First-principles data

| compound | case | functional | remark | work function [eV] |
|---|---|---|---|---|
| GeBi₂Te₄ | neutral Bi-site vacancy (site 1 of 2) in a sheet, +1% in-plane biaxial strain, 28-atom supercell | PBEsol | doubtful | 5.4 |